Simulation summary

formula; space group; case; functional; remark; result
BaCaIn2Al2Te8; P422, #89; (001) biaxial strain, ε = -3%; GGA-PBEsol; doubtful; static dielectric constant 14.0
TiCu2Al; Fm-3m; +1.5% uniaxial strain along [110]; HISS; -; lowest optical phonon at the zone centre (negative if imaginary) 145.4 cm⁻¹
Al2Sc2Zr; I4/mmm; -; HSE; -; bulk modulus 76 GPa
CaLaCuGa; F-43m, #216; -; PET-OMat-S (machine-learned potential); -; "longitudinal speed of sound in a polycrystal 3.850 km/s; transverse speed of sound in a polycrystal 2.071 km/s; elastic Debye temperature 236.1 K"